First-principles data

compound; space group; system; theory; remark; result; experiment
Hf5Nb3C8; P4/mmm; P4/mmm order with 17% unlike pairs; SevenNet-l3i5 (machine-learned potential); -; ΔE_f -0.83 eV per atom; -
In2GaAlO6; P-6m2, #187; -; PBE+D3(BJ)-ATM; -; "single-crystal elastic constant C13 127.7 GPa; single-crystal elastic constant C33 285.9 GPa; single-crystal elastic constant C44 99.59 GPa; Poisson's ratio ν_H in the Hill approximation 0.306; longitudinal sound speed in the polycrystalline material 6.881 km/s; polycrystalline transverse sound velocity 3.635 km/s"; -
TaNb3As2Bi2; Cm, #8; -; PET-OMAD-S (machine-learned potential); -; minimum optical phonon frequency ω_min at the Γ point (imaginary modes negative) 79.20 cm⁻¹; -
In3GaTe2Se2; C2, #5; -0.8% uniaxial strain along [001]; HSE06; -; calculated electronic band gap 0.69 eV; -
RbSn2AsBr2; P-6m2, #187; -; LAK; -; average volume per atom 34.2 Å^3/atom; -
ordered GeS0.5Se0.5; -; 2D sheet; PW91; -; hole effective mass m_h* harmonically averaged over directions 0.352 m0; -
SnSi2Ge3; I-4m2, #119; -; LDA; -; average volume per atom 23.0 Å^3/atom; -
dicalcium stannate; P21/c, #14; -; PBEsol; -; Debye temperature from elastic constants 309.9 K; -
Zn3P2O8; C2/c, #15; +1.6% uniaxial strain along [010]; PBE; doubtful; hole effective mass m_h* harmonically averaged over directions 3.400 m0; -
Ta3VO10; Pm, #6; at 20 GPa; r2SCAN; -; average volume per atom 12.3 Å^3/atom; -
In3AlAs2P2; Amm2, #38; -; WC; -; calculated E_g^dir 0.280 eV; -
Mo2SbS2; P21/m; -3% biaxial strain in the (001) plane, other dimensions held; PBEsol; -; "density of states within about 0.2 eV of the Fermi energy 0.311 states/eV per atom; strain energy 28.30 meV/atom; average in-plane stress (tensile positive) -8.552 GPa"; -
ScCu2AlO4; C2/m; +6.75% shear strain between [010] and [100]; PBEsol; -; "strain energy 4.293 meV/atom; shear stress τ 1.810 GPa"; -
gold; -; -; PBEsol; -; "density of states within about 0.2 eV of the Fermi energy 0.284 states/eV per atom; mean Fermi velocity ⟨v_F⟩ 13.36 10⁵ m/s; Voigt–Reuss–Hill shear modulus 23.94 GPa; VRH-averaged elastic modulus E 68.68 GPa; single-crystal elastic constant C11 193.1 GPa; single-crystal elastic constant C12 166.3 GPa"; shear modulus = 27.9 GPa (polycrystal, cast block, average over directions, torsion), Young's modulus = 78.5 GPa (fcc), C11 = 186 GPa (single crystal, 298 K, adiabatic), C12 = 157 GPa (single crystal, 298 K, adiabatic)
ordered Sn0.75Ge0.25Se; Imma, #74; -; LDA; -; ΔE_f -0.32 eV per atom; -
Sc2ZnSnO6; P-6m2, #187; -; revPBE; -; calculated electronic band gap 0.54 eV; -